Simulation summary

Calculations on an ordered InP0.5Sb0.5(11-20) slab in No. 160 (8.8-Å-thick slab) with PBE+D3(BJ) (remark: doubtful: it includes the strain energy of another functional's geometry) yield a surface energy of 0.54 J/m2.
Calculations on N substituting for O in a sheet of Tl2O (1 in 12) with LDA yield a net spin moment of the cell of 1 μB and a largest spin moment on one atom of 0.497 μB.
Calculations on As_S (3-fold site) in Sb2S3 in No. 12 (sublattice concentration 1/18) with revPBE+D3(BJ) (remark: doubtful: it includes the strain energy of another functional's geometry) yield a substitution energy of 1.26 eV.
With PBEsol, we obtain for a 2D sheet of ordered AlS0.5Se0.5 a lattice constant a of 3.629 Å, a mean distance to the nearest neighbour of 2.380 Å, a height between the outermost atoms of 4.838 Å and a mean distance from S to its 3 nearest neighbours of 2.336 Å.
With rVV10, we obtain for Re_Mo in WMoS2Te2 in No. 187 ((0001) biaxial strain ε_∥ = -1.6% (ordered-cell indexing), 1 of 4 sublattice sites) a lattice constant a of 3.344 Å, a lattice constant c of 13.39 Å, a mean distance from the doped site to its 6 nearest neighbours of 2.435 Å and a change in volume per atom of -0.313 %.
With HSE06, we obtain for hawleyite (CdS) a theoretical band gap of 2.06 eV. In experiments on it, the band gap is 2.42 eV (sphalerite, 298 K).
Calculations on PtNiGeSi in No. 11 with PBE yield a lowest optical phonon at the zone centre (negative if imaginary) of 84.87 cm⁻¹.
With PBEsol, we obtain for an AgIn(100) slab in No. 12 (7.2-Å-thick slab) a surface energy of 0.64 J/m2.
Calculations on the (010) surface of WMoGeSi3 in Amm2 (6.9 Å film) with PBE yield a mean distance to the nearest neighbour of 2.554 Å, a distance between the film's outermost nuclei of 5.110 Å and a shortest distance between two atoms of 2.486 Å.
With PBE, we obtain for the (10-10) surface of SiPb in P63mc (11.5 Å film) a mean distance to the nearest neighbour of 2.695 Å, a distance between the film's outermost nuclei of 9.603 Å and a shortest distance between two atoms of 2.654 Å.
With PBEsol, we obtain for In substituting for Si (next to 4 Si) in Si5C3 in P-43m (1 in 20) (remark: doubtful: the moment doesn't fit the electron count, so bands are partly filled on this k-mesh) a net spin moment of the cell of 0.852 μB and a largest spin moment on one atom of 0.072 μB.
Calculations on InAl2Sb2As in No. 156 with PW91 yield a theoretical widest gap near the Fermi level of 0.271 eV and a theoretical gap between filled and empty levels of 0.271 eV.
Calculations on Ba2ZrPbO6 in No. 225 with PBE0@PBE yield a theoretical widest gap near the Fermi level of 4.665 eV and a theoretical gap between filled and empty levels of 4.665 eV.
With MACE-MPA-0+D3(BJ) (machine-learned potential), we obtain for Bi3SbSeTe5 in No. 8 (remark: without LO-TO splitting) a highest zone-center phonon of 167 cm-1.
With LAK, we obtain for Li_i^{0} in α-quartz SiO2 in No. 152 (27-atom supercell, O-rich conditions) (remark: doubtful: it includes the strain energy of another functional's geometry) a formation energy of 1.67 eV.
With r²SCAN, we obtain for V_N^{0} (site 1 of 6) in InGa2Al3N6 in No. 1 (24-atom supercell) (remark: doubtful) a net spin moment of the cell of 0.374 μB and a largest spin moment on one atom of 0.094 μB.